First-principles data

crystal & symmetry & case & functional & remark & result \\
\hline
Pd$_8$Pt$_2$Mg & P$\bar{1}$, no. 2 & neutral vacant platinum site (Va$_{Pt}$), calculated in a cell of 33 atoms & r2SCAN meta-GGA & - & mean outward NN displacement Δr around the defect -0.042 Å; largest displacement of a host atom 0.089 Å \\
PtCd3Ag & Cm & - & DFT (PBEsol) & - & E$_f$ -0.17 eV/atom \\
Ti$_3$Si & Cmcm, no. 63 & germanium-on-silicon substitution (Ge$_{Si}$), 1/8 substitution & DFT (PBEsol) & - & density of states within about 0.4 eV of the Fermi energy 1.069 states/eV per atom \\
InAg$_4$(10$\bar{1}$1) surface & R$\bar{3}$m, no. 166 & film 10.3 angstroms in thickness & DFT (PBEsol) & - & surface energy 0.73 J/m2 \\
Li4YLu3Pt4Ge4 & P-43m & - & r2SCAN meta-GGA & - & harmonic mean of the directional hole effective masses 0.199 m₀; excess enthalpy over a mechanical mixture of F$\bar{4}$3m LiLuPtGe and F$\bar{4}$3m LiYPtGe 0.109 meV atom⁻¹ \\
CrB-type YGe(100) surface & Cmcm, no. 63 & film 10.6 angstroms in thickness & HSE06 hybrid DFT & doubtful: it includes the strain energy of another functional's geometry & surface energy 1.61 J/m2 \\
ordered Zr$_{0.5}$Ti$_{0.5}$O$_2$ & - & thin (110)-oriented layer, t$_{film}$ ≈ 7 Å, surface ∥ parent {100}_tet, S replacing the outermost O & HSEsol & - & EA 5.60 eV \\
Cu$_2$BeI$_4$ & I$\bar{4}$2m, no. 121 & - & HSE06 hybrid DFT & - & calculated width of the largest electronic gap close to E$_F$ 3.719 eV; calculated ε(lowest unoccupied) − ε(highest occupied) 3.719 eV \\
Ir3Co4Ag & P2/m & Mn substituting for Co (site 1 of 3), 1 in 16 & TM & doubtful: it includes the strain energy of another functional's geometry & substitution energy -0.35 eV \\
WTaSSe$_3$ & P$\bar{3}$m1, no. 164 & antimony-on-selenium substitution (Sb$_{Se}$) (site 2 of 3), 1/18 substitution & r²SCAN+D3(BJ) & - & lattice parameter along the a axis 3.322 Å; lattice parameter c 26.03 Å; average of the 3 shortest interatomic distances from the doping site 2.896 Å; relative variation of the volume per atom 0.346 % \\
GaIn$_5$NAs$_5$ & P1, no. 1 & - & r²SCANh & doubtful: the step to a band edge, which was taken from another method's bands, may not hold here & calculated ε(lowest unoccupied) − ε(highest occupied) 0.183 eV \\
ScCo2 & P63/mmc & (10-10) surface, 8.2 Å film & PBEsol+DMFT & - & largest long-lived d-shell local moment in the paramagnetic state 0.868 μ_B; max. instantaneous d moment 1.574 μ_B; quasiparticle mass enhancement 1.913 \\
BaRh4Sn6 & I-42m & (001) surface, 9.6 Å film & optB88-vdW & - & density of states within about 0.2 eV of the Fermi energy 0.576 states/eV per atom \\
Al$_5$Cu$_2$Ni$_2$Ru & - & thin (110)-oriented layer, ~8 Å thick, indexed on the ordered crystal's axes, outermost Al replaced by Pt & BEEF-vdW & - & work function 5.15 eV \\
ordered W$_{0.75}$Mo$_{0.25}$C & P$\bar{6}$m2, no. 187 & - & r2SCAN meta-GGA & - & lattice parameter along the a axis 2.912 Å; lattice parameter c 11.33 Å; crystallographic density D$_x$ 13.89 g/cc; average nearest-neighbor distance 2.197 Å; minimum nearest-neighbour distance 2.195 Å \\
GaTaOBr$_4$ & P1, no. 1 & - & M05 & - & calculated electronic band gap 3.07 eV \\